{"compound": "amorphous InGaZnO4 containing an H_i defect", "system": "-1 charge state, H–Zn and H–In bond lengths 1.71 and 1.89 Å, shortest H···O distance 2.59 Å", "method": "r2SCAN", "remark": "a learned potential made the glass; this method's wavenumbers just missed their lab check", "wavenumber of the stiffest harmonic H mode [cm-1]": 1581, "net charge on H by Bader partitioning [e]": -0.46}